Task: estimate the TASK result for oxygen vacancy (V_O) close to the interface between amorphous HfO2 and amorphous In2O3 (3.0 Å into the amorphous HfO2 from interface 2, at a site bonded to 3 Hf) (remark: one site in one model; shallow levels aren't counted; a lower structure may be missing).
Answer: stable charge across the gap of amorphous In2O3 2 e